HSE06 run on Cd₈Te₃Se₅ in Cm finished: calculated bandgap energy = 1.2 eV
PBEsol+SOC run on PuIr₂Si₂ in P4/nmm (remark: not the ground state) finished: calculated bandgap energy = 0.0 eV
DD-RSH-CAM run on MgZnSe₂ in R3m finished: calculated bandgap energy = 3.6 eV
sX-LDA run on Fr2NaLiSe2 in P-4m2, -3% uniaxial strain along [100] finished: calculated bandgap energy = 2.2 eV
HSE06+D3(BJ) run on P₄SeO₇ in P1̄ finished: calculated bandgap energy = 4.5 eV
sX-LDA run on HfTiVS6 in P312 finished: calculated bandgap energy = 0.0 eV
LDA run on chalcopyrite MgSiP₂ finished: calculated bandgap energy = 1.2 eV; vs lab value: band gap = 2.03 eV (chalcopyrite, 298 K, pseudodirect, E perpendicular to c, photoconductivity)
HSE06 run on GaSe₂ in P1 finished: calculated bandgap energy = 1.5 eV
HISS+SOC run on HfNi₄Hg in F4̄3m finished: calculated bandgap energy = 0.0 eV
HSE06+D3 run on Xe in Im3̄m, at 0.5 GPa finished: calculated bandgap energy = 7.4 eV; vs lab value: Xe (fcc, Fm-3m) at ambient pressure: band gap = 9.3 eV
DD-RSH-CAM run on SrLu₂HfO₆ in R3̄ finished: calculated bandgap energy = 7.0 eV
HSE06+D3 run on C₂₆H₁₂F₂N₂O₄ in P2₁/c, at 0.5 GPa finished: calculated bandgap energy = 2.4 eV
rev-vdW-DF2 run on HfSnPt₂Se₈ in P2/m, +1.5% biaxial strain in the (001) plane, other dimensions held (remark: doubtful: the gap is so narrow that the bands may be crossed or inverted) finished: calculated bandgap energy = 0.0 eV
PBEsol run on Cu9InSn2 in P-6m2, on the lattice of Ag9InSn2 finished: calculated bandgap energy = 0.0 eV
r2SCAN run on Ir₆InAl in P4/mmm finished: calculated bandgap energy = 0.0 eV
HSE06 run on VIr3 in Pm-3m, at 2 GPa finished: calculated bandgap energy = 0.0 eV
r2SCAN run on BiSc5Se6Te3 in P3m1 finished: calculated bandgap energy = 1.0 eV
HSE06 run on SnB₂ZrO₆ in R3̄, on the lattice of SnB2TiO6 finished: calculated bandgap energy = 4.0 eV
r2SCANh run on RbZnAuTe₂ in Cmme, +2.4% biaxial strain in the (010) plane finished: calculated bandgap energy = 2.0 eV
optB88-vdW run on Au₂Ag₂Ga in P4/mbm, -3% uniaxial strain along [110], other dimensions held finished: calculated bandgap energy = 0.0 eV
HSE03 run on NiCuIn in Imma, at 4.5 GPa finished: calculated bandgap energy = 0.0 eV
SOGGA11-X run on ZrICl in P1, Cm order finished: calculated bandgap energy = 2.4 eV
PBEsol run on In3AlN2As2 in Pmm2, on the lattice of In3AlN2P2 finished: calculated bandgap energy = 0.0 eV
PBEsol run on SnCd₃STe₃ in P3m1, +0.8% biaxial strain in the (11-20) plane finished: calculated bandgap energy = 0.0 eV
LDA run on HgMg2ZnTe4 in Pmm2 finished: calculated bandgap energy = 1.1 eV
evGW0@r2SCAN run on BeSe in P6₃/mmc, at 4 GPa finished: calculated bandgap energy = 1.1 eV; vs lab value: BeSe (F-43m) at ambient pressure: band gap = 4.0 eV
LDA run on Rb₂TeSeS₄ in P1, -2.4% uniaxial strain along [001] finished: calculated bandgap energy = 1.3 eV
LDA run on TiNi₃SiGe in P6̄m2 finished: calculated bandgap energy = 0.0 eV
HISS run on Pd3PtNi6 in Cm, Cm order with 36% unlike pairs finished: calculated bandgap energy = 0.0 eV
PBEsol0 run on PbGe₃Te₄ in R3m, at 2 GPa finished: calculated bandgap energy = 1.6 eV
HSE06 run on ZnCoAl₄O₈ in F4̄3m finished: calculated bandgap energy = 4.9 eV
r2SCAN+D3(BJ) run on C₆H₇N₃OS in P2₁/c, at 4 GPa finished: calculated bandgap energy = 2.2 eV